- H-terminated Si(001)-(2×1), reaction Si(SiH3)4(g) + H* → Si(SiH3)3* + SiH4(g) (exchange with a surface group; the two bonds swap partners) at a surface Si atom, 2.36 nm² surface cell: HSE06-D3(BJ)//r²SCAN+rVV10 (remark: not checked against measurements) reactant adsorption energy (negative if bound) -0.78 eV, ΔE from infinitely separated reactants to infinitely separated products -0.82 eV, pre-desorption reaction energy E_rxn (vs. separated reactants) -0.90 eV, volatile by-product desorption energy 0.08 eV
- amorphous Si3N4 with 4.3 NH2/nm² and 4.3 NH/nm², band of the symmetric N-H stretch of hydrogen-bonded NH2 bonded to Si (one mode per cell) at the reacting site after the step N-H* + HfCl4 → N-HfCl3* + HCl, 1.2 nm² supercell: r²SCAN+rVV10 (remark: such values missed their lab check in r2SCAN+rVV10; one small patch, and a learned potential made the glass; the product may have lower forms; rough for a hydrogen-bonded group) anharmonic wavenumber estimated from a Morse potential 3325 1/cm
- diamond-cubic germanium, Bi-As pair (Bi_Ge–As_Ge), ground-state structure at each charge state q: HSE06 hybrid DFT minimum principal component of the elastic dipole tensor for q = 0 (positive = expansive) 5.8 eV, median of the three elastic dipole tensor eigenvalues for the defect with charge 0 (positive when the crystal tends to expand) 5.8 eV, largest principal value of the elastic dipole tensor in charge state 0 (positive for lattice expansion) 10.3 eV
- RuCp2 adsorbed on bare diamond(100), with symmetric dimers (2×1), coverage 0.99 × 10¹⁴ cm⁻², molecular state: r²SCAN+rVV10 (remark: partly dissociated, with a bond stretched by over 18%; at best metastable, as a reacted form is lower in r2SCAN+rVV10) minimum Ru-C distance between adsorbate Ru and surface C 2.12 angstrom, d(C_ads–C_surf), shortest 1.49 angstrom, largest Δr(Ru–C) upon adsorption 2.152 angstrom, maximum adsorption-induced C–C bond length change 0.159 angstrom, largest Δr(C–H) upon adsorption 0.095 angstrom
- hydroxylated monoclinic HfO2(-111), with 2.3 terminal OH and 2.3 bridging OH per nm², band of the Hf-O stretch of OH bonded to two Hf (one mode per cell) at the reacting site before the step O-MoF5* + H2O → O-MoF4(OH)* + HF (earlier: MoF6 binds at O-H and loses F as HF), 1.3 nm² cell: r²SCAN+rVV10 (remark: not checked against measurements; other bonds also changed, which the equation doesn't show; less sure, as it couples to atoms that were held) integrated IR absorption intensity per cell, polarised along the surface normal 0.4 km/mol
- HfN/Zn0.67Mg0.33O/HfN stack in short circuit ((0001)-oriented wurtzite film, N-terminated (111) electrodes), idealized single-domain stack with sharp interfaces, film of 8 cation planes with minority cations ordered in zigzag chains, its in-plane lattice imposed on HfN (NaCl prototype): r²SCAN+rVV10 (remark: this method missed its lab check; an electrode reconstructed; a band edge is near the Fermi level in r2SCAN+rVV10, so carriers may spill into the film; includes any change in the interface's bonding) change in electron barrier height on polarisation reversal (pointing away from the electrode minus towards it) 0.68 eV, eff. screening length 0.038 angstrom
- gaseous Si(NMe2)2(OH), name: bis(dimethylamido)(hydroxo)silicon: binary-encounter-Bethe (BEB) theory on G0W0 levels//ωB97X-D3(BJ) (remark: not checked against measurements) Maxwellian electron-impact ionization rate coefficient at T_e = 2 eV 9.4e-16 m³/s, Maxwellian electron-impact ionization rate coefficient at T_e = 3 eV 5.9e-15 m³/s, Maxwellian electron-impact ionization rate coefficient at T_e = 5 eV 3.3e-14 m³/s, Maxwellian electron-impact ionization rate coefficient at T_e = 10 eV 1.6e-13 m³/s
- third transition state in the aqueous cleavage of the Si-Si bond of Si(OH)3-SiF3 (a cluster model of silicon) by F⁻, 3 further explicit waters, etchant at 1 mol/L, associative path; at this point: Si-O forms and H transfer: ωB97M-V/SMD//B3LYP-D4 partial charge on the central Si from IAO population analysis 1.96 e, IAO-derived partial atomic charge on the Si being displaced 1.38 e
- amorphous In-Ga-Zn-O (In:Ga:Zn = 1:4:1), O atom (bonded to 2 Ga and 1 Zn; 3.57 Å from the defect) at interstitial H (charge -1; as a hydroxyl; nearest metals In at 2.4 Å, Ga at 2.5 Å, Ga at 2.7 Å, In at 2.8 Å and In at 2.8 Å): r2SCAN meta-GGA (remark: such values missed their lab check; a learned potential made the glass; metals trap two of the electrons, and in HSE06 such forms are almost never as stable as charge +1; includes a lasting rearrangement of the glass) ¹⁷O quadrupolar coupling constant C_Q 4.70 MHz, EFG asymmetry parameter η 0.88
- monoclinic ZrO2 in P21/c, Ge on Zr's site next to Ta on Zr's site, in its lowest form at each charge: HSE06 hybrid DFT (remark: not checked against measurements) P_min (q = +1, E_F at VBM), lowest principal value of the elastic dipole tensor P_ij (P > 0 for expansion) -20.2 eV, middle of the three eigenvalues of the elastic dipole P, charge state q = +1, Fermi level pinned at the VBM, P > 0 for expansion -12.3 eV, maximum eigenvalue of the elastic dipole tensor P_ij for q = +1 and E_F = E_VBM (positive = expansive) -1.9 eV
- α-cristobalite SiO2(101) slab with 4.9 single Si–OH groups per square nanometer of surface, reaction Al-O-H* + SiCl4 → Al-O-SiCl3* + HCl (next cycle's ligand exchange; following O-H* + AlMe3 → O-AlMe2* + CH4 and then O-AlMe2* + H2O → O-AlMe(OH)* + CH4 and then O-AlMe(OH)* + H2O → O-Al(OH)2* + CH4; the grafted Al is bonded to one O and one OH of the surface), 1.63 nm² surface cell: r²SCAN+rVV10 (remark: the starting surface has a lower form) difference in surface-normal dipole per cell, reacted surface without any gaseous product minus the step's starting surface (positive towards the vacuum) -0.13 e Å
- third saddle point along the reaction coordinate for Si–Ge cleavage by HF2⁻ in water (SiGe modeled as a SiF3-Ge(GeH3)3 cluster), 3 further explicit waters, etchant at 1 mol/L, associative path; at this point: Si-Ge breaks: B3LYP-D4/C-PCM (remark: the vibrations don't confirm a saddle) Si-Ge bond distance (bond to the leaving group) 3.621 angstrom, imaginary-mode frequency ν_i (magnitude) 24 1/cm
- bare Mo(110) slab, surface Mo atom (bonded to 10 Mo, and to O and C of the adsorbate; level with the adsorbate-free surface's top heavy atom; one of 4 alike) beside intact adsorbed dicobalt hexacarbonyl tert-butylacetylene, surface concentration Γ = 0.65 nm⁻²: r²SCAN on r²SCAN+rVV10 geometries (remark: partly dissociated, with a bond stretched by over 18%) Bader effective charge of molybdenum in the ground state 0.32 e, atoms-in-molecules (AIM) charge on Mo with the core vacancy present and its charge counted -0.13 e, peak-to-peak variation of the initial-state molybdenum 3d5/2 shift among like atoms 0.22 eV
- fluorinated monoclinic ZrO2(-111), with 18.0 F per nm², reaction ZrCl2* + 2 F* → Zr vacancy + ZrF2Cl2(g) at a top Zr atom (originally bonded to 6 F; already out on the surface, 6.4 Å from its lattice site), in a rebuilt form of the surface, 1.33 nm² cell: r²SCAN+rVV10 (remark: not checked against measurements; the surface has many rebuilt forms, and lower ones may exist; the surface is metastable, as it has a lower form) E_des of the etch product 2.45 eV
- rutile tin dioxide in No. 136, Hg on the Sn site (Hg_Sn), charge 0, spin 1, about D2h symmetry, nucleus: O with 2 Sn at 2.04 to 2.05 Å and 1 Hg at 2.17 Å, 2.17 Å from the atom with the most spin, mean of 4 alike: DD-PBE0 on HSE06 geometries isotropic hyperfine parameter a for ¹⁷O -29.2 MHz, anisotropic ¹⁷O hyperfine coupling constant b (A∥ = a + 2b) -20.6 MHz, ¹⁷O nuclear quadrupole coupling e²Qq/h 8.69 MHz, net spin within the atom's Voronoi cell 0.244 electrons
- the reaction CH3OH* → CH2OH* + H* on Ru(0001) precovered with 1.9 chd per nm², 1.59 nm² cell, chd: 1,3-cyclohexadiene: optB88-vdW//rev-vdW-DF2 (remark: the same calculation in rev-vdW-DF2 missed its lab check on clean surfaces' barriers; the clean surface's cell may differ in width) transition-state energy relative to that on the clean surface, both referenced to the gas phase 0.17 eV
- AB-type thermal ALD process for Ir on Ir(100) (A = Ir(C2H4)2Cp, B = O3), doses: 10 Pa for 2 s then 100 Pa for 10 s, with 5 s purges: a mean-field microkinetic model on rev-vdW-DF2 (worse than guessing on published processes) (remark: this model missed its lab check; the model has no sink for the precursor's carbon, so any that stays limits growth; etching; that may be false, as this functional puts deposition too far uphill; the outcome rests on a by-product's vapour pressure, which is very unsure; etching may be this functional's error) net Ir deposition per ALD cycle at 400 °C -4.8 atoms/nm²
- 2 × 1 H-covered (001) surface of cubic 3C-SiC, reaction H* + H* → H2(g) (recombinative desorption) at the two atoms of one dimer (Si-H and Si-H), surface cell area 1.52 nm²: r²SCAN+rVV10 (remark: other bonds change too) R(H-H) in the transition-state geometry, new bond 0.99 angstrom, TS bond length of the shorter of the two Si–H bonds that are cleaved 1.68 angstrom, R(Si-H) in the transition-state geometry, longer of the two bonds broken 2.24 angstrom, lower bound on the size of the imaginary frequency along the reaction coordinate at the TS 968 1/cm
- amorphous In-Zn-O with In:Zn = 1:5, Zn atom (bonded to 4 O; 3.94 Å from the defect) at an O vacancy holding one H (charge +1; as H on metal; the missing O was bonded to 4 Zn; nearest metals Zn at 1.9 Å, Zn at 2.0 Å, Zn at 2.2 Å, Zn at 2.3 Å and Zn at 2.7 Å): HSE06 on r²SCAN geometries (remark: such values missed their lab check; a learned potential made the glass) ⁶⁷Zn quadrupolar coupling constant C_Q 20.8 MHz
- glassy GeSe, reaction Ge-Ge + HF → Ge-F + H-Ge of one molecule with one Ge-Ge bond, at a 2.55 Å bond chosen as representative, where the Ge under attack is bound to 2 Se and 2 Ge and the departing Ge to 3 Se and 1 Ge, the latter's back bonds at 105°, 115° and 132° to the bond: r²SCAN+rVV10 (remark: barely checked against measurements; a learned potential made the glass; probably about 0.2 eV too low, to judge by coupled cluster on molecules) transition state energy E_TS (referenced to the free gas and pristine glass) 1.24 eV, reaction barrier measured from the molecule's most stable state beside the bond 0.99 eV
- amorphous Ga-Zn-O with Ga:Zn = 1:5, Zn atom (bonded to 4 O; 3.76 Å from the defect) at an O vacancy with one H 2.3 Å away (charge -1; as H on metal; the missing O was bonded to 1 Ga and 3 Zn; the metals nearest to the vacant site are Zn at 1.3 Å, Ga at 1.5 Å, Zn at 2.0 Å, Zn at 2.4 Å and Zn at 3.5 Å): HSE06 on r²SCAN geometries (remark: such values missed their lab check; a learned potential made the glass; metals trap two of the electrons, and in HSE06 such forms are almost never as stable as charge +1) ⁶⁷Zn quadrupolar coupling constant C_Q 27.5 MHz
- Ti_6 adsorbed on pristine rutile TiO2(110), lowest-energy flat-lying configuration: r²SCAN+rVV10 (remark: depends on the slab's thickness; the flat form isn't level) minimum Ti-Ti interatomic distance in the cluster 2.56 angstrom, shortest interatomic distance to O in the surface 1.81 angstrom, cluster net charge from Bader analysis 5.07 e, total Hirshfeld spin moment of the cluster 1.5 μB, adhesion energy from a single-point free-cluster reference at the supported geometry (positive if bound) 17.22 eV
- gas-phase ligand exchange SiH2(CH3)(N(CH3)2) + BH3 → SiH3N(CH3)2 + BH2CH3: transition-state theory with Eckart tunneling on ωB97M-V//ωB97X-D3(BJ) (remark: not checked against measurements) decadic logarithm of the fraction of reactive collisions in the infinite-pressure limit at 100 °C -9.3, decadic logarithm of the fraction of reactive collisions in the infinite-pressure limit at 200 °C -8.5, decadic logarithm of the fraction of reactive collisions in the infinite-pressure limit at 300 °C -7.9, decadic logarithm of the fraction of reactive collisions in the infinite-pressure limit at 400 °C -7.5
- bare Rh(111) slab, C atom (in C4CrO4; bonded to O and Cr, and to Rh of the surface; C-O 1.17 Å, C-Cr 2.02 Å, C-surface Rh 2.03 Å) of reacted Cr(CO)6 (split into C4CrO4 (on Rh) and 2 × CO (on Rh)), surface concentration Γ = 1.01 nm⁻²: r²SCAN+rVV10 (remark: other products may be lower) height along the surface normal, measured from the adsorbate-free slab's topmost heavy atom 2.3 angstrom